At the PBE level, Au2Ag (#164) shows a theoretical band-gap energy of 0.00 eV.
According to revPBE, the (100) surface of SnSi2 (C2/m) (6.2 Å film, hydrogen-capped) has an E_vac − E_CBM of 3.66 eV.
At the PBEsol level, the (11-20) WC-type tantalum nitride surface (8.8 Å thick layer) shows a γ_surf of 3.48 J/m².
At the LDA level, the (100) RhCo surface (#59) (9.1 Å thick layer) shows a N(E) within ~0.2 eV of EF of 1.732 states/eV per atom, a spin polarisation near the Fermi level of -12.32 % and a maximum site-projected spin moment of 1.712 μ_B.
According to HSE06, Sb_Mo in ordered Mo0.5W0.5Se2 (#164) (dopant: Sb, 25%) has a theoretical gap between the highest occupied and lowest unoccupied levels of 0.000 eV.
At the MACE-MPA-0 (machine-learned potential) level, Ta3ZrNb2N3 (#8) shows a Voigt–Reuss–Hill shear modulus of 95.12 GPa, a Young's modulus E in the Hill approximation of 254.5 GPa, a maximum zone-centre vibrational frequency of the computational cell of 557.6 1/cm, an enthalpy of mixing ΔH_mix from the P31m end members TaNbN and TaZrN of -8.675 meV atom⁻¹, a Poisson's ratio (Voigt–Reuss–Hill average) of 0.338 and a longitudinal sound speed in the polycrystalline material of 5.847 km s⁻¹.
As measured, C (graphite, P63/mmc) has a vacancy formation energy of 7 eV (experimental estimate). At the rev-vdW-DF2 level, neutral V_C in 3R graphite (carbon) ((0001) biaxial strain ε = -0.75%, 32-atom cell, relative to the pure elements) shows a formation energy of 7.84 eV.
At the PBE level, the (010) Na2MnCl4 surface (#55) (6.0 Å thick layer) shows a ⟨dNN⟩ of 2.559 Å, a separation of the film's two opposite outermost atomic planes of 4.406 Å and a minimum interatomic distance of 2.458 Å.
According to PBEsol, Sr2ZrNbO6 (#225) has a heat of formation of -3.12 eV/atom.
At the PBE level, LuSH (#129) shows a theoretical widest band gap in the vicinity of the Fermi level of 0.431 eV and a theoretical gap between the highest occupied and lowest unoccupied levels of 0.431 eV.
According to r2SCAN, P_B in orthorhombic ruthenium diboride (1 out of 16) has a N(E) within ~0.4 eV of EF of 0.265 states/eV per atom.
According to r2SCAN, the (001) MnP-type nickel monosilicide surface (5.5 Å thick layer) has a N(E) within ~0.2 eV of EF of 0.575 states/eV per atom.